Simulation summary

r²SCAN run on wurtzite boron monophosphide, temp. 600 K finished: frequency at 50% cumulative lattice thermal conductivity = 188 cm-1, frequency at 90% cumulative lattice thermal conductivity = 353 cm-1
r2SCAN+rVV10 run on SrCaZnSbP (Cmc21), at 600 K finished: frequency at 50% cumulative lattice thermal conductivity = 38 cm-1, frequency at 90% cumulative lattice thermal conductivity = 130 cm-1
r2SCAN+rVV10 run on AlSiTe (R-3m, rhombohedral), temp. 300 K finished: frequency at 50% cumulative lattice thermal conductivity = 59 cm-1, frequency at 90% cumulative lattice thermal conductivity = 168 cm-1
r²SCAN run on Sr3Pd2O6 (C2/c), at 300 K finished: frequency at 50% cumulative lattice thermal conductivity = 63 cm-1, frequency at 90% cumulative lattice thermal conductivity = 161 cm-1
r²SCAN run on Sm4Si2O7S3 (I41/amd, tetragonal), temp. 600 K finished: frequency at 50% cumulative lattice thermal conductivity = 49 cm-1, frequency at 90% cumulative lattice thermal conductivity = 245 cm-1
r²SCAN run on Cu3ZnCr8Se16 (R3m, rhombohedral), temp. 300 K finished: frequency at 50% cumulative lattice thermal conductivity = 48 cm-1, frequency at 90% cumulative lattice thermal conductivity = 96 cm-1
r²SCAN run on FrY3F10 (Fm-3m, cubic), temp. 600 K finished: frequency at 50% cumulative lattice thermal conductivity = 49 cm-1, frequency at 90% cumulative lattice thermal conductivity = 173 cm-1
r²SCAN run on La2B8O15 (P2/c, monoclinic), temp. 600 K finished: frequency at 50% cumulative lattice thermal conductivity = 118 cm-1, frequency at 90% cumulative lattice thermal conductivity = 643 cm-1